crystal  space group  functional  remark  result  measured
Ti4RuIrSi4  C2/m  r²SCAN  -  density 6.746 g/cc; average nearest-neighbour interatomic distance 2.457 Å; unit-cell parameter a 6.341 Å; lattice constant b 7.649 Å; lattice constant c 6.344 Å; β (conventional cell) 107.2 degrees  -
Ti2CN  Pmmn  r²SCAN  -  density 5.161 g/cc; average nearest-neighbour interatomic distance 2.124 Å; unit-cell parameter a 3.023 Å; lattice constant b 4.272 Å; lattice constant c 6.067 Å; average distance from the Ti site to its 6 nearest neighbors 2.140 Å  -
Cs2SeSO5  P1  GGA-PBEsol  -  density 3.549 g/cc; average nearest-neighbour interatomic distance 1.923 Å; lattice constant b 5.706 Å; lattice constant c 7.713 Å; average bond length from Se to its 2 closest atoms 1.670 Å; average bond length from S to its 2 closest atoms 1.497 Å  -
V2ScN  Cmmm  r²SCAN  -  density 5.090 g/cc; average nearest-neighbour interatomic distance 2.045 Å; unit-cell parameter a 4.489 Å; lattice constant b 8.026 Å; lattice constant c 2.913 Å; average distance from the V site to its 2 nearest neighbors 1.978 Å  -
NiTiZr  P4/nmm  r²SCAN  -  density 6.658 g/cc; average nearest-neighbour interatomic distance 2.655 Å; unit-cell parameter a 3.082 Å; lattice constant c 10.39 Å; average distance from the Ni site to its 13 nearest neighbors 2.849 Å  -
Cd3ZnMg2S2Se4  P1  HSE  -  density 4.457 g/cc; average nearest-neighbour interatomic distance 2.479 Å; unit-cell parameter a 6.812 Å; lattice constant b 7.237 Å; lattice constant c 7.238 Å; average bond length from Cd to its 4 closest atoms 2.628 Å  -
AlIrS  Pmn21  r²SCAN  -  density 8.536 g/cc; average nearest-neighbour interatomic distance 2.352 Å; unit-cell parameter a 2.921 Å; lattice constant b 5.431 Å; lattice constant c 6.162 Å; average distance from the Al site to its 6 nearest neighbors 2.637 Å  -
Ba2SiO4 (dibarium silicate)  I4/mmm  r²SCAN  -  density 6.222 g/cc; average nearest-neighbour interatomic distance 2.069 Å; unit-cell parameter a 3.883 Å; lattice constant c 12.99 Å; average distance from the Ba site to its 9 nearest neighbors 2.739 Å  Ba2SiO4 (Pnma): density = 5.4 g/cm³
ReSnS3Se  P3m1  r2SCAN+D3(BJ)  -  density 6.374 g/cc; average nearest-neighbour interatomic distance 2.510 Å; unit-cell parameter a 3.453 Å; lattice constant c 12.11 Å; average distance from the Sn site to its 6 nearest neighbors 2.569 Å  -
1T-ZrSe2  P-3m1  r2SCAN+D3(BJ)  -  density 5.404 g/cc; average nearest-neighbour interatomic distance 2.689 Å; unit-cell parameter a 3.786 Å; lattice constant c 6.168 Å; minimum nearest-neighbour distance for Zr 2.689 Å  density = 5.47 g/cm³, a = 3.79, c = 6.18 Å (CdI2 type)
W (wolfram)  P6/mmm  r²SCAN  -  density 18.74 g/cc; average nearest-neighbour interatomic distance 2.590 Å; unit-cell parameter a 4.668 Å; lattice constant c 2.590 Å; mean first-shell distance at the W site 2.816 Å  W (Im-3m): density = 19.3 g/cm³ (bulk)
Zr4TeSe3  I4mm  r2SCAN+D3(BJ)  -  density 6.922 g/cc; average nearest-neighbour interatomic distance 2.766 Å; unit-cell parameter a 5.171 Å; lattice constant c 13.09 Å; average bond length from Te to its 5 closest atoms 2.951 Å; average bond length from Se to its 5 closest atoms 2.765 Å  -
ZnAuTiSi  Pmmm  r²SCAN  -  density 9.271 g/cc; average nearest-neighbour interatomic distance 2.669 Å; unit-cell parameter a 3.734 Å; lattice constant b 3.816 Å; lattice constant c 4.253 Å; average distance from the Si site to its 12 nearest neighbors 2.785 Å  -
Ru5Al  P-6m2  r²SCAN  -  density 10.87 g/cc; average nearest-neighbour interatomic distance 2.621 Å; unit-cell parameter a 2.732 Å; lattice constant c 12.59 Å; average distance from the Al site to its 12 nearest neighbors 2.671 Å  -
Mn3Ir3CrV  P-6m2  r²SCAN  doubtful: two programs disagree under PBEsol  density 14.12 g/cc  -
AlZr2Au3  P4/mmm  GGA-PBEsol  -  density 12.41 g/cc; average nearest-neighbour interatomic distance 2.830 Å; unit-cell parameter a 3.080 Å; lattice constant c 11.29 Å; average distance from the Al site to its 12 nearest neighbors 2.828 Å  -